First-principles data

H-terminated Si$_{0.5}$Ge$_{0.5}$(100)-(2×1) (one H per dimer atom), C atom (in C2H6Al; bonded to 3 H and Al; one of 2 alike) of the adsorbed product of the step Si-H* + AlMe3 → Si-AlMe2* + CH4, coverage 0.82 per nm² by r2SCAN ΔSCF on r2SCAN+rVV10 geometries (remark: its lab check passed, but had no case like this; one random arrangement of the alloy; the product may have lower forms) -> core-level C 1s binding energy (from the vacuum level of the adsorbate-free surface, calibrated to one measured line) 288.50 eV
gas-phase dissociative ionization e⁻ + InCl2(hmds) → InCl(hmds) + Cl⁺ + 2 e⁻, hmds: bis(trimethylsilyl)amido by B2GP-PLYP-D3(BJ)//ωB97X-D3(BJ) (remark: not checked against measurements) -> thermochemical threshold energy at 0 K 16.73 eV
hydroxylated α-cristobalite SiO$_2$(101) (single silanols, 4.9 OH/nm²), band of the Si-O stretch of OH bonded to Hf and Si (mixed with the torsion of OH bonded to Si; 2 modes per cell) at the reacting site before the step Hf-O-H* + Hf(NMe2)4 → Hf-O-Hf(NMe2)3* + HNMe2 (earlier: HfCl4 binds at O-H and loses Cl as HCl, then H2O replaces the grafted group's Cl with OH, releasing HCl (three times)), 1.6 nm² cell by r2SCAN+rVV10 -> mean length of the stretching bonds 1.668 Å, Cartesian force constant between the bond's two atoms (along the bond) 19.9 eV/Å², share of the named motion in the band 48 %
O$_2$ on the hydrogen-terminated diamond (111) surface (one H per top-layer C atom), coverage 1.14 per nm², intact by rev-vdW-DF2//r2SCAN+rVV10 (remark: not checked against measurements; the gap nearly closes, so it's sensitive to the cell and method) -> adsorption energy (negative if bound) -0.10 eV
clean Ta(110) surface, surface Ta atom (bonded to 10 Ta, and to 3 C and N of the adsorbate; 0.1 Å above the adsorbate-free surface's top heavy atom) beside intact adsorbed pyridine, coverage 0.81 per nm² by r2SCAN ΔSCF on r2SCAN+rVV10 geometries (remark: its lab check passed, but had no case like this) -> core-level Ta 4f7/2 binding energy (from the Fermi level, calibrated to one measured line) 22.17 eV, core-level Ta 4f7/2 binding-energy shift (relative to the substrate's own line) 0.60 eV, initial-state part of the Ta 4f7/2 shift (relative to the substrate's own line) 0.56 eV, final-state (screening) part of the Ta 4f7/2 shift (relative to the substrate's own line) 0.04 eV
monoclinic hafnium oxide, Ni at an interstitial site, net spin 0 μB at charge +2 and 1 μB at charge +1 by HISS (remark: this method missed its lab check) -> transition level above valence band (+2/+1) 3.22 eV, transition level below conduction band (+2/+1) 3.35 eV
a single Pd adatom at a close-packed step of Au(100) by r2SCAN+rVV10 -> energy at the step's foot relative to the terrace -0.253 eV
a shorted capacitor of tetragonal (P4mm) KNbO3 (001) between NbO2-ended SrNbO3(001) electrodes, 17 cation planes thick, ending in KO, cubic perovskite SrNbO3 strained to fit the film, started as one domain, polarity named as it started, planes counted from the interface that the polarization points away from by r2SCAN+rVV10 (remark: not checked against measurements; the film split into two opposed domains, so its polarization and field are only means) -> mean cation Bader charge in cation plane 1 0.83 e, mean cation Bader charge in cation plane 2 2.80 e, mean cation Bader charge in cation plane 3 0.83 e, mean cation Bader charge in cation plane 4 2.83 e, mean cation Bader charge in cation plane 5 0.83 e, mean cation Bader charge in cation plane 6 2.83 e
isolated Fe adatom at the B-type step (triangular microfacet) on Cu(111) by transition-state theory on RPBE with r2SCAN+rVV10's prefactor (remark: the same calculation in r2SCAN+rVV10 missed its lab check on barriers) -> rate per path of hopping along the step's foot (25 °C) 1.2e+06 s⁻¹, rate per path of hopping along the step's foot (100 °C) 2.3e+07 s⁻¹, rate per path of hopping along the step's foot (250 °C) 6.8e+08 s⁻¹, rate per path of hopping along the step's foot (400 °C) 4.4e+09 s⁻¹
the reaction Ni(tmeda)Cl2* → Ni(CH3N(CH2)CH2CH2N(CH3)CH3)Cl2* + H* on Al/Ni-terminated NiAl(110) precovered with 5.5 C2H5 per nm², 1.64 nm² cell, tmeda: tetramethylethylenediamine by rev-vdW-DF2 (remark: the layer has a lower arrangement that the search missed; the search may have missed a lower arrangement of the layer; the barrier may be too low, as DFT didn't follow the whole path) -> C-H distance in the transition state (breaking bond) 1.65 Å, magnitude of the transition state's imaginary frequency (rigid slab) 601 cm-1, net Bader charge on the adsorbate in the transition state -0.63 e, zero-point correction to the forward barrier -0.17 eV
Na$_2$Si$_2$O$_5$ in the amorphous state, one N2 molecule, at one cell's lowest site, centred 2.92 Å from the nearest atom of the undisturbed glass, closest contact N to Na 2.46 Å by rev-vdW-DF2 on r2SCAN+rVV10 geometries (remark: not checked against measurements; a learned potential made the glass; bonds of the glass change) -> solution energy (from the free gas, negative if bound) -0.24 eV
β-Si3N4 in P63/m, Sr on Si's site, charge -2, Sr relaxed off the site, like an interstitial beside a vacancy, no free-carrier scattering, 1e20 defects/cm³, averaged over directions by HSE06 (partly with r2SCAN force constants) + T-matrix and Boltzmann transport (remark: the same calculation in r2SCAN missed its lab check on dopants that give free carriers; the defect's scattering is probably a little low; this method makes the pure crystal's conductivity far too high) -> lattice thermal conductivity at 300 K (with only the defect's force-constant change) 77.7 W/(m K)
Ru at the coherent interface of Cu(111) with two sheets of h-BN, one solute atom per 0.66 nm², matched at 1:1 surface cells, rotated by 0°, BN strained by 0.7% and 0.7% by rev-vdW-DF2 (remark: not checked against measurements; an idealized interface, with no sites tried inside the BN) -> segregation energy from a substitutional site in bulk Cu (negative if bound) (most stable site) 0.13 eV
B substituting for Si at the coincidence interface of tetragonal MoSi2(110) with O-terminated α-quartz SiO2(0001), substituting for Si 2.5 Å from the interface plane, one solute atom per 1.59 nm², matched at 9:7 surface cells, rotated by 19°, SiO2 strained by 4.4% and 4% by DFT-r2SCAN (remark: not checked against measurements; an idealized interface, with no sites tried inside the SiO2; the partner has distorted; the solute relaxes over 1 Å off that site) -> segregation energy from a substitutional site in bulk MoSi2 (negative if bound) -0.57 eV
aluminum nitride (AlN), Co dopant on an Al site, charge -2, spin 1, about C1 symmetry, nucleus: N with 4 Al at 1.88 to 1.90 Å, 3.14 Å from the atom with the most spin by DFT-HSE06 -> principal ¹⁴N hyperfine value (smallest in size) 1.62 MHz, principal ¹⁴N hyperfine value (middle in size) 1.63 MHz, principal ¹⁴N hyperfine value (largest in size) 2.79 MHz, core-polarization part of the isotropic ¹⁴N hyperfine coupling -0.19 MHz
N diffusion toward the bulk at the Ru(10$\bar{1}$1) surface, 1.5 N atoms/nm², from its most stable site on the surface to that up to 2.15 Å deep by RPBE on rescaled rev-vdW-DF2 geometries (remark: the same calculation in rev-vdW-DF2 missed its lab check) -> overall barrier (without zero-point energy) 2.22 eV
Ta(NtBu)(NEt2)3 adsorbed on bare β-Ga2O3(010), coverage 0.49 per nm², intact by ωB97M-V//r2SCAN+rVV10 (remark: not checked against measurements; the surface is metastable, as it has a lower form) -> adsorption energy (negative if bound) -4.21 eV
S adsorbed on clean Si(100)-p(2×2) with tilted dimers, 10.2 atoms/nm², reaction S(g) → S(surface), 1.18 nm² cell by rev-vdW-DF2//r2SCAN+rVV10 (remark: r2SCAN+rVV10 missed its lab check on metals; a rebuilt layer, which a real surface needn't reach) -> mean reaction energy (from zero up to this coverage) -4.63 eV
one Cd atom on free-standing monolayer 1T-HfS2 with two S vacancies, one in each face and as close as they can be by r2SCAN+rVV10 (remark: not checked against measurements) -> barrier to pass through the sheet from where it lands 1.95 eV
one S atom on free-standing monolayer 1H-WS2 with two S vacancies, one in each face and as close as they can be, at the transition state for passing through by r2SCAN+rVV10 (remark: bonds of the sheet break open; changing places with one of the sheet's atoms may be far easier) -> computed gap between the filled and empty levels at Γ (in a periodic sheet of 79 atoms) 1.05 eV
amorphous In-Ga-Zn-O (In:Ga:Zn = 1:3:6), O atom (bonded to 2 Ga and 1 Zn; 2.73 Å from the defect) at an O vacancy holding one H (charge +1; as H on metal; the missing O was bonded to 2 Ga and 1 Zn; nearest metals Ga at 1.8 Å, Ga at 1.8 Å, Zn at 2.6 Å, Zn at 3.2 Å and Ga at 3.4 Å) by HSE06 on r2SCAN geometries (remark: such values missed their lab check; a learned potential made the glass) -> quadrupole coupling C_Q of ¹⁷O 5.12 MHz
the reaction TiBr4* → TiBr3* + Br* on Al-terminated Al3Ti(110) precovered with 7.1 CH3 per nm², 1.4 nm² cell by optB88-vdW//rev-vdW-DF2 (remark: the same calculation in rev-vdW-DF2 missed its lab check on clean surfaces' barriers; an adsorbed state may be short-lived; the layer has a lower arrangement that the search missed; the search may have missed a lower arrangement of the layer; the layer is metastable; getting through the layer probably has a higher barrier) -> activation barrier from the adsorbed reactant 1.44 eV
clean GaN(0001)-2×2 with Ga adatoms, neutral Sb atom on N's site, 1.05 nm² cell by HSE06-D3(BJ)//r2SCAN+rVV10 (remark: r2SCAN+rVV10 missed its lab check; includes a rearrangement of the surface) -> segregation energy from the sixth atomic layer to the fourth atomic layer (negative if favourable) -0.84 eV
clean rutile GeO$_2$ (110) surface, ordered monolayer of the alcohol C12H26O (R-OH → RO* + H*, R = dodecyl, H* on a surface anion), 4.2 molecules per nm², 3 per cell by r2SCAN+rVV10 on rev-vdW-DF2 geometries (remark: not checked against measurements; sensitive to the slab's thickness; protons moved, so the layer isn't quite the equation's product) -> reaction energy per molecule (from the uncoated surface and the gas, negative if favourable) -2.41 eV
F-covered ZrN(100) at a coverage of 2.4 F atoms/nm², starting from the clean surface, removal of one surface atom as ZrF(g), 0.84 nm² cell by rev-vdW-DF2//r2SCAN+rVV10 (remark: not checked against measurements; an upper bound) -> removal energy (at the easiest site found, with any ligands taken from the surface) 8.54 eV
vacant O site near the boundary between non-crystalline Al$_2$O$_3$ and non-crystalline InGaZnO$_4$, 0.4 Å into the amorphous Al2O3 from interface 2 by DFT-HSE06 (remark: one site in one model; a metastable level; includes a wider rearrangement of the stack; this method missed its lab check) -> transition level above valence band of amorphous InGaZnO4 (+1/0) 2.18 eV
amorphous In-Ga-Zn oxide (In:Ga:Zn = 4:1:1), In atom (bonded to 5 O; to 4 O without the defect; 3.86 Å from the defect) at an O vacancy (charge 0; the missing O was bonded to 4 In; nearest metals In at 1.8 Å, In at 2.0 Å, In at 2.4 Å, In at 2.7 Å and In at 3.6 Å) by DFT-r2SCAN (remark: such values missed their lab check, which had only other elements; a learned potential made the glass; it may ionize in a larger cell) -> quadrupole coupling C_Q of ¹¹⁵In 167 MHz, field-gradient asymmetry η 0.78
reaction MoH2Cp2* + H* → MoH2(Cp)* + CpH* on Mo(110) by harmonic transition-state theory on r2SCAN+rVV10//rev-vdW-DF2 (remark: the same calculation in rev-vdW-DF2 missed its lab check on barriers; an adsorbate's ring lies on the surface, and has nearly left its metal; the saddle is only one stage's, and another may be higher; the barrier may be far too high, as the path may not begin at the reactant's lowest pose; DFT didn't follow the whole path) -> log10 of the forward rate constant in s⁻¹ (200 °C, per site at unit coverages) -0.5, log10 of the forward rate constant in s⁻¹ (300 °C, per site at unit coverages) 1.9, log10 of the forward rate constant in s⁻¹ (400 °C, per site at unit coverages) 3.6
4H-silicon carbide, Au dopant on a Si site, 4H polytype, charge 0, spin 3/2, on the hexagonal site of Si, about C3v symmetry, nucleus: Si with 4 C at 1.86 to 1.88 Å, 3.11 Å from the atom with the most spin, mean of 3 alike by r2SCAN on HSE06 geometries (remark: the isotropic part lacks core polarization) -> isotropic ²⁹Si hyperfine coupling a 2.74 MHz, axial ²⁹Si hyperfine coupling b (A∥ = a + 2b) -0.26 MHz
Ta2Si in I4/mcm, free-standing 0.65 nm diameter [110] nanowire, 18 atoms per repeat, as Ta12Si6, 300 K, current along the wire by DFT-r2SCAN (remark: not checked against measurements; magnetic here, unlike the bulk, perhaps spuriously; gapped, so only thermal carriers conduct and the value is very unsure) -> ballistic conductance 0.230 G₀, ballistic conductance per cross-sectional area 0.0539 ×10¹⁵ S/m², ratio to the bulk's ballistic conductance per area 0.132, ratio to the bulk's conductivity (at the same constant relaxation time) 0.0836
anatase titanium dioxide, diffusion of interstitial Br, path: the lowest for long-range travel within one plane, charge -1 by DFT-r2SCAN (remark: not checked against measurements) -> lowest principal value of the saddle's elastic dipole less the ground state's orientation average (positive if it expands the crystal) -11.7 eV, middle principal value of the saddle's elastic dipole less the ground state's orientation average (positive if it expands the crystal) -4.5 eV, highest principal value of the saddle's elastic dipole less the ground state's orientation average (positive if it expands the crystal) 4.4 eV
amorphous In-Ga-Zn-O (In:Ga:Zn = 1:2:1), O atom (bonded to 3 Ga; to 2 Ga without the defect; 3.86 Å from the defect) at interstitial H (charge -1; as H on metal; nearest metals Ga at 1.7 Å, In at 2.1 Å, Zn at 3.5 Å, Ga at 3.6 Å and Ga at 3.8 Å) by DFT-r2SCAN (remark: not checked against measurements; a learned potential made the glass; usually not the lowest form at this charge; includes a lasting rearrangement of the glass; without the cell's charged background, about 0.2 eV higher per unit of positive charge; with the core hole its sign may differ) -> initial-state O 1s binding-energy shift (relative to its element's mean in the defect-free film) -0.46 eV, initial-state O 1s binding-energy shift (relative to the same atom without the defect) 0.46 eV